{"formula": "ferroelectric LN", "sg": "R3c", "case": "-0.5% uniaxial strain along [1-100]", "xc": "DFT-PBE", "average Poisson strain [%]": 0.115}
{"formula": "Nb3AlC2", "sg": "P63/mmc", "case": "-1% uniaxial strain along [0001]", "xc": "DFT-PBEsol", "average Poisson strain [%]": 0.268}
{"formula": "WTi4C5", "sg": "R-3m", "case": "+1.2% uniaxial strain along [0001]", "xc": "DFT-PBE", "average Poisson strain [%]": -0.258}
{"formula": "15R-zinc(II) sulfide", "sg": "R3m", "case": "-1.2% uniaxial strain along [11-20]", "xc": "DFT-PBEsol", "average Poisson strain [%]": 0.355}
{"formula": "PbZnSnSe4", "sg": "I-4", "case": "+2% uniaxial strain along [001]", "xc": "DFT-r2SCAN", "average Poisson strain [%]": -0.495}
{"formula": "trigonal silver aluminum disulfide", "sg": "P3m1", "case": "-1% uniaxial strain along [1-100]", "xc": "DFT-PBEsol", "average Poisson strain [%]": 0.256}
{"formula": "rhombohedral nickel gallate", "sg": "R3m", "case": "+0.75% uniaxial strain along [0001]", "xc": "DFT-PBE", "average Poisson strain [%]": -0.195}
{"formula": "hexagonal HfRhGe", "sg": "P-62m", "case": "-1% uniaxial strain along [0001]", "xc": "DFT-r2SCAN", "average Poisson strain [%]": 0.399}
{"formula": "tetragonal RuCoAl2", "sg": "P4/mmm", "case": "+1% uniaxial strain along [110]", "xc": "DFT-PBEsol", "average Poisson strain [%]": -0.290}
{"formula": "hexagonal AuCuSn2", "sg": "P-6m2", "case": "-1% uniaxial strain along [1-100]", "xc": "DFT-PBEsol", "average Poisson strain [%]": 0.354}
{"formula": "trigonal Al3P2As", "sg": "P3m1", "case": "+0.75% uniaxial strain along [0001]", "xc": "DFT-PBEsol", "average Poisson strain [%]": -0.160}
{"formula": "rhombohedral ZrNbCN", "sg": "R3m", "case": "+2% uniaxial strain along [11-20]", "xc": "DFT-PBEsol", "average Poisson strain [%]": -0.506}